First-principles data

## single adatom of Mg at a step of type A (square microfacet) on Pd(111)
RPBE results
remark: the same calculation in r2SCAN+rVV10 missed its lab check on metal adatoms; the slab's magnetism may be an artefact
step-foot adsorption energy, E_ads = E(slab+atom) − E(slab) − E(atom): -2.999 eV